Calculated properties

Task: estimate the DFT-PBEsol result for a neutral gallium monovacancy (VGa) in GaIn$_{2}$As$_{3}$ (P3m1) (24-atom supercell).
Answer: mean outward relaxation of the nearest neighbours around the defect -0.252 Å and maximum atomic displacement in the host lattice 0.619 Å

Q: What does DFT-PBE give for a neutral sodium-on-lithium antisite (NaLi) in Nb$_{2}$LiNaO$_{6}$ (R3) (40-atom supercell)?
A: The mean outward relaxation of the nearest neighbours around the defect is 0.079 Å and the maximum atomic displacement in the host lattice is 0.103 Å.

Task: estimate the DFT-PBE result for a neutral antimony monovacancy (VSb) in Li$_{3}$SbTe$_{4}$ (P$\bar{4}$3m) (32-atom supercell).
Answer: mean outward relaxation of the nearest neighbours around the defect -0.653 Å and maximum atomic displacement in the host lattice 2.435 Å

Q: What does DFT-PBE give for a neutral As-on-Cu antisite in K2CuAs (Cmcm) (32-atom cell)?
A: The mean outward relaxation of the nearest neighbours around the defect is -0.035 Å and the maximum atomic displacement in the host lattice is 0.409 Å.

Task: estimate the DFT-r2SCAN result for a neutral aluminum monovacancy (VAl) (next to 4 As) in Al$_{3}$As$_{2}$Sb (P3m1) (24-atom supercell).
Answer: mean outward relaxation of the nearest neighbours around the defect -0.084 Å and maximum atomic displacement in the host lattice 0.118 Å

Q: What does DFT-PBEsol give for a neutral phosphorus-on-thallium antisite (PTl) in AuTlP$_{2}$ (R3m) (28-atom supercell)?
A: The mean outward relaxation of the nearest neighbours around the defect is -0.347 Å and the maximum atomic displacement in the host lattice is 0.449 Å.

Q: What does DFT-r2SCAN give for a neutral tellurium monovacancy (VTe) in ordered PbS$_{0.5}$Te$_{0.5}$ (R$\bar{3}$m) (28-atom supercell)?
A: The mean outward relaxation of the nearest neighbours around the defect is -0.111 Å and the maximum atomic displacement in the host lattice is 0.148 Å.

Task: estimate the DFT-PBEsol result for a neutral Ga-on-Sb antisite in zinc-blende GaSb (F-43m) (32-atom cell).
Answer: mean outward relaxation of the nearest neighbours around the defect -0.177 Å and maximum atomic displacement in the host lattice 0.177 Å

Q: What does DFT-PBEsol give for a neutral oxygen monovacancy (VO) (next to 1 Ga and 3 Mg) in MgGaAlO$_{4}$ (R3m) (28-atom supercell)?
A: The mean outward relaxation of the nearest neighbours around the defect is -0.145 Å and the maximum atomic displacement in the host lattice is 0.696 Å.

Task: estimate the DFT-PBEsol result for a neutral indium-on-antimony antisite (InSb) (next to 3 Al and 1 In) in AlIn$_{2}$Sb$_{2}$As (P3m1) (24-atom supercell).
Answer: mean outward relaxation of the nearest neighbours around the defect 0.005 Å and maximum atomic displacement in the host lattice 0.096 Å

Q: What does DFT-PBEsol give for a neutral platinum monovacancy (VPt) in L10 PtNi (32-atom supercell)?
A: The mean outward relaxation of the nearest neighbours around the defect is -0.058 Å and the maximum atomic displacement in the host lattice is 0.064 Å.

Q: What does DFT-r2SCAN give for a neutral bromine monovacancy (VBr) in NaCl-type lithium bromide (54-atom supercell)?
A: The mean outward relaxation of the nearest neighbours around the defect is -0.052 Å and the maximum atomic displacement in the host lattice is 0.052 Å.

Q: What does DFT (LDA) give for a neutral chlorine monovacancy (VCl) in cesium chloride (Cmmm) (32-atom simulation cell, -3% equibiaxial strain parallel to (110))?
A: The mean outward relaxation of the nearest neighbours around the defect is -0.005 Å and the maximum atomic displacement in the host lattice is 0.026 Å.

Task: estimate the DFT-r2SCAN result for a neutral palladium monovacancy (VPd) in L12 AuPd$_{3}$ (32-atom supercell).
Answer: mean outward relaxation of the nearest neighbours around the defect -0.042 Å and maximum atomic displacement in the host lattice 0.062 Å

Task: estimate the PBE+D3(BJ) result for a neutral bromine monovacancy (VBr) in α-titanium nitride bromide (Pmmn) (24-atom supercell).
Answer: mean outward relaxation of the nearest neighbours around the defect 0.152 Å and maximum atomic displacement in the host lattice 0.211 Å

Q: What does DFT-PBEsol give for a neutral Ba vacancy in Ba2N (R-3m) (36-atom cell)?
A: The mean outward relaxation of the nearest neighbours around the defect is 0.408 Å and the maximum atomic displacement in the host lattice is 0.433 Å.

Task: estimate the PBE+D3(BJ) result for a neutral chlorine monovacancy (VCl) in TiZrBr$_{3}$Cl$_{3}$ (P31m) (24-atom supercell).
Answer: mean outward relaxation of the nearest neighbours around the defect 0.226 Å and maximum atomic displacement in the host lattice 0.255 Å

Q: What does DFT-r2SCAN give for a neutral O vacancy (site 4 of 4) in K6Si2O7 (P21/c) (30-atom cell)?
A: The mean outward relaxation of the nearest neighbours around the defect is -0.121 Å and the maximum atomic displacement in the host lattice is 0.124 Å.

Q: What does DFT-r2SCAN give for a neutral In vacancy (site 2 of 2) in In2GaSb3 (P3m1) (24-atom cell)?
A: The mean outward relaxation of the nearest neighbours around the defect is -0.346 Å and the maximum atomic displacement in the host lattice is 0.387 Å.

Task: estimate the DFT-PBE result for a neutral sodium monovacancy (VNa) in LaNaOSe (R3m) (28-atom supercell).
Answer: mean outward relaxation of the nearest neighbours around the defect 0.024 Å and maximum atomic displacement in the host lattice 0.105 Å

Q: What does DFT-r2SCAN give for a neutral N vacancy in Ti2CN (R-3m) (32-atom cell)?
A: The mean outward relaxation of the nearest neighbours around the defect is 0.057 Å and the maximum atomic displacement in the host lattice is 0.064 Å.

Task: estimate the DFT-r2SCAN result for a neutral carbon monovacancy (VC) (next to 5 Ti and 1 W) in WTi$_{7}$C$_{4}$ (R3m) (24-atom supercell).
Answer: mean outward relaxation of the nearest neighbours around the defect 0.013 Å and maximum atomic displacement in the host lattice 0.114 Å

Q: What does DFT-PBEsol give for a neutral Na vacancy in O3-NaCoO2 (R-3m) (28-atom cell)?
A: The mean outward relaxation of the nearest neighbours around the defect is 0.032 Å and the maximum atomic displacement in the host lattice is 0.101 Å.

Q: What does DFT-r2SCAN give for a neutral bismuth-on-indium antisite (BiIn) (next to 1 Bi and 3 P) in In$_{2}$Al$_{2}$P$_{3}$Bi (Pm) (32-atom supercell)?
A: The mean outward relaxation of the nearest neighbours around the defect is 0.191 Å and the maximum atomic displacement in the host lattice is 0.251 Å.